When Y4Co3Pt (P4/mmm) is calculated with DFT-PBEsol, the mean atomic volume is 19 Å³ per atom.
When NiMo5 (Cmmm) is calculated with EAM (force field), the mean atomic volume is 15 Å³ per atom.
When V2CrRh5 (Amm2) (Amm2 order with 50% unlike pairs) is calculated with DFT-r2SCAN, the mean atomic volume is 13 Å³ per atom.
When ordered Cd$_{0.375}$Zn$_{0.625}$S$_{0.75}$Te$_{0.25}$ (P3m1) (-0.8% biaxial strain in the (0001) plane) is calculated with DFT-HSE06, the mean atomic volume is 24 Å³ per atom.
When Al2Hf2O7 (C2/m) is calculated with DFT-r2SCAN, the mean atomic volume is 12 Å³ per atom.
When BeHgSi$_{2}$N$_{4}$ (C222) is calculated with DFT-PBEsol, the mean atomic volume is 15 Å³ per atom.
When AlBAs$_{2}$ (R3m) is calculated with MACE-MPA-0 (machine-learned potential), the mean atomic volume is 19 Å³ per atom.
When Ru5Pt4Mn (P4/mmm) is calculated with MACE-MPA-0 (machine-learned potential) (remark: not the ground state), the mean atomic volume is 14 Å³ per atom.
We ran DFT-HSE06 on Pd$_{6}$Ga (R$\bar{3}$) and found that its mean atomic volume is 15 Å³ per atom.
We ran DFT-HSE06 on Al$_{6}$GaP$_{4}$As$_{3}$ (R3m) and found that its mean atomic volume is 21 Å³ per atom.
When LaTlSeTe (P$\bar{6}$m2) (-1.6% biaxial strain in the (0001) plane) is calculated with DFT-HSE06, the mean atomic volume is 35 Å³ per atom.
We ran r2SCAN+rVV10 on Cr$_{3}$MnSe$_{8}$ (R$\bar{3}$m) (-4.5% biaxial strain in the (0001) plane) and found that its mean atomic volume is 20 Å³ per atom.